According to HSE06, Ga-site Co (Co_Ga) in gallium(III) nitride (GaN) (charge 0, spin 2, about Cs symmetry, nucleus: Ga with 4 N at 1.94 to 1.95 Å, 3.18 Å from the atom with the most spin, mean of 2 alike, the higher in isotropic coupling's size of 2 such) (remark: the isotropic part lacks core polarization) has a ⁶⁹Ga isotropic hyperfine coupling of 6.04 MHz and an axial hyperfine coupling constant b of ⁶⁹Ga (with A∥ = a + 2b) of 1.36 MHz. At the DD-PBE0 on HSE06 geometries level, a W–vacancy defect pair (W_In–V_In) in IGZO (InGaZnO₄) (P2/m, No. 10) (Ga and Zn ordered in rows, charge +1, spin 1/2, on the In site with 6 O at a mean 2.19 Å and the In site with 6 O at a mean 2.19 Å, about C1 symmetry, nucleus: Ga with 5 O at 1.87 to 2.16 Å, 4.78 Å from the atom with the most spin) (remark: the isotropic part lacks core polarization) shows a ⁶⁹Ga isotropic hyperfine coupling of -3.25 MHz and an axial hyperfine coupling constant b of ⁶⁹Ga (with A∥ = a + 2b) of 0.22 MHz. At the PBEsol on HSE06 geometries level, O-site C (C_O) in beta-gallia (C2/m, No. 12) (charge +1, spin 1/2, on the O site with 3 Ga at a mean 1.87 Å, about Cs symmetry, nucleus: Ga with 5 O at 1.90 to 2.07 Å, 2.99 Å from the atom with the most spin) (remark: this charge is never the stable one; the isotropic part lacks core polarization) shows a ⁶⁹Ga isotropic hyperfine coupling of 43.8 MHz and an axial hyperfine coupling constant b of ⁶⁹Ga (with A∥ = a + 2b) of 2.33 MHz.